First-principles data

At the DFT-LDA level, a neutral vacancy on the magnesium sublattice (next to 1 In, 7 Mg and 5 Zn) in Mg3ZnIn (space group No. 12) (30-atom cell, from the pure elements) (remark: doubtful: it includes the strain energy of another functional's geometry) shows a defect formation energy of 0.94 eV. According to HSE06 hybrid DFT, neutral antimony on the gold site (8-fold site) in Ca4Au3Sb (space group No. 139) (32-atom cell, from the pure elements) (remark: doubtful: it includes the strain energy of another functional's geometry) has a defect formation energy of -0.92 eV. According to OFR2, a neutral vacancy on the gold sublattice in Sr2Pt3AuSi4 (space group No. 115) (40-atom cell, from the pure elements) (remark: doubtful: it includes the strain energy of another functional's geometry) has a defect formation energy of 1.11 eV. According to r2SCAN+D3(BJ), the neutral oxygen self-interstitial in MgCd3Sn2O8 (space group No. 6) (56-atom cell, from the pure elements) has a defect formation energy of 1.52 eV. According to DFT (PBEsol), the neutral nitrogen interstitial in Hf4O (space group No. 148) (30-atom cell, O-rich) has a defect formation energy of -3.90 eV. According to SevenNet-0+D3(BJ) (machine-learned potential), a neutral vacancy on the silicon sublattice (next to 1 C) in Si6CGe5 (space group No. 21) (24-atom cell, from the pure elements) has a defect formation energy of 1.26 eV. At the HSE06 hybrid DFT level, a neutral vacancy on the ytterbium sublattice in C15 YbFe2 (24-atom cell, Yb-rich) (remark: doubtful: it includes the strain energy of another functional's geometry) shows a defect formation energy of -0.18 eV. According to PET-MAD-S 1.6 (machine-learned potential), neutral gallium on the scandium site in Sc2CuGa2 (space group No. 127) (30-atom cell, from the pure elements) has a defect formation energy of 1.52 eV. According to HSE06 hybrid DFT, a neutral Ge vacancy (next to 4 Si) in Ge3Si7C2 (space group P3m1) (48-atom cell, from the pure elements) (remark: doubtful: it includes the strain energy of another functional's geometry) has a defect formation energy of 2.11 eV. According to vdW-DF2, a neutral vacancy on the indium sublattice in Ni5InP (space group No. 123) (28-atom cell, from the pure elements) (remark: doubtful: it includes the strain energy of another functional's geometry) has a defect formation energy of 0.45 eV. According to vdW-DF-C09, neutral aluminum on the arsenic site in AlAsSe3 (space group No. 12) (30-atom cell, from the pure elements) (remark: doubtful: it includes the strain energy of another functional's geometry) has a defect formation energy of -1.49 eV. According to DFT (PBEsol), the neutral fluorine self-interstitial in LuF3 (space group No. 221) (32-atom cell, Lu-rich) has a defect formation energy of 5.85 eV. At the DFT (PBEsol) level, the neutral arsenic self-interstitial in In3GaAs3Sb (space group No. 1) (32-atom cell, from the pure elements) shows a defect formation energy of 1.74 eV. At the HSE06 hybrid DFT level, neutral rhodium on the bismuth site in MgRh2BiO6 (space group No. 146) (40-atom cell, from the pure elements) (remark: doubtful: it includes the strain energy of another functional's geometry) shows a defect formation energy of 0.50 eV. According to r2SCAN+D3(BJ), the neutral oxygen self-interstitial in CdSn3Zn2O6 (space group No. 8) (24-atom cell, from the pure elements) has a defect formation energy of -1.00 eV. According to r2SCAN+rVV10, a neutral Ni vacancy (next to 5 Si and 3 V) in VNi2Si3 (space group R3m) (24-atom cell, from the pure elements) has a defect formation energy of 1.64 eV. At the r2SCAN+D3(BJ) level, a neutral vacancy on the hydrogen sublattice (site 3 of 5) in C6NH6Br3 (space group No. 11) (32-atom cell, from the pure elements) shows a defect formation energy of 2.70 eV. At the DFT (PBEsol) level, neutral palladium on the magnesium site in Mg2Pd3As2 (space group No. 12) (28-atom cell, from the pure elements) shows a defect formation energy of 0.79 eV. According to AM05, a neutral vacancy on the aluminum sublattice (site 2 of 7) in ordered Ga0.125Al0.875Sb (space group No. 1) (48-atom cell, from the pure elements) (remark: doubtful: it includes the strain energy of another functional's geometry) has a defect formation energy of 2.52 eV. At the SevenNet-l3i5 (machine-learned potential) level, a neutral vacancy on the germanium sublattice (site 4 of 7) in Ge7SSe2Te4 (space group No. 8) (42-atom cell, from the pure elements) shows a defect formation energy of 0.10 eV. According to r2SCAN meta-GGA, neutral gallium on the calcium site (next to 12 Ag and 4 Ca) in Ca3Ag8Ga (space group No. 8) (36-atom cell, from the pure elements) has a defect formation energy of 0.86 eV. According to r2SCAN meta-GGA, a neutral vacancy on the gallium sublattice (next to 3 P) in Ga4NP2Sb (space group No. 156) (32-atom cell, from the pure elements) has a defect formation energy of 1.03 eV. At the HSE06 hybrid DFT level, a neutral vacancy on the copper sublattice in CuS2 (space group No. 166) (24-atom cell, Cu-rich) (remark: doubtful: it includes the strain energy of another functional's geometry) shows a defect formation energy of 0.99 eV. According to DFT (PBEsol), a neutral Ga-on-Al antisite in InGaAl2N4 (space group I-42m) (32-atom cell, from the pure elements) has a defect formation energy of 1.74 eV. According to PET-OMat-S (machine-learned potential), a neutral vacancy on the germanium sublattice (next to 1 Ge, 2 Rh and 2 Ru) in La2Ru3RhGe4 (space group No. 115) (30-atom cell, from the pure elements) has a defect formation energy of 3.32 eV. According to vdW-DF3-opt2, a neutral vacancy on the indium sublattice in Hf6PdIn2 (space group No. 189) (27-atom cell, from the pure elements) (remark: doubtful: it includes the strain energy of another functional's geometry) has a defect formation energy of 2.53 eV. At the BEEF-vdW level, a neutral vacancy on the copper sublattice (site 6 of 6) in Mg3Cu8In (space group No. 8) (36-atom cell, from the pure elements) (remark: doubtful: it includes the strain energy of another functional's geometry) shows a defect formation energy of 0.70 eV. According to DFT-LDA, neutral arsenic on the manganese site in RbMnAs (space group No. 129) (24-atom cell, from the pure elements) (remark: doubtful: it includes the strain energy of another functional's geometry) has a defect formation energy of 1.29 eV. According to r2SCAN meta-GGA, a neutral vacancy on the sulfur sublattice (site 3 of 4) in NbMoS2Se2 (space group No. 6) (24-atom cell, from the pure elements) (remark: doubtful: it includes the strain energy of another functional's geometry) has a defect formation energy of 3.50 eV. At the OFR2 level, a neutral vacancy on the hafnium sublattice (site 1 of 2) in Hf4Nb2Al3C3 (space group No. 15) (24-atom cell, from the pure elements) (remark: doubtful: it includes the strain energy of another functional's geometry) shows a defect formation energy of 4.99 eV. According to MS-B86bl, a neutral Nb vacancy in NbWGe2Si2 (space group P4mm) (24-atom cell, from the pure elements) (remark: doubtful: it includes the strain energy of another functional's geometry) has a defect formation energy of 4.24 eV. At the HSE06 hybrid DFT level, the neutral lithium interstitial in Ca4BiTe2I (space group No. 139) (32-atom cell, from the pure elements) (remark: doubtful: it includes the strain energy of another functional's geometry) shows a defect formation energy of 1.03 eV.